Computed values

compound  space group  system  theory  remark  result
cubic lithium orthoniobate (Li3NbO4)  #217  Er_Li  r2SCAN with HSE06 band edges  further charges may be stable  zero phonon line (hole capture at charge +1) 4.26 eV; relaxation energy (hole capture at charge +1) 1.14 eV; mean phonon energy (hole capture at charge +1) 71 meV; lower bound on the Huang Rhys factor (hole capture at charge +1) 16.0; classical barrier to nonradiative capture (hole capture at charge +1) 2.12 eV; emission peak if radiative (hole capture at charge +1) 3.11 eV
tetragonal Cu2MgGeSe4  #121  (101)-oriented surface, Cu-terminated, with Se beneath, from the bulk band edges  r²SCAN  -  ionization potential 5.45 eV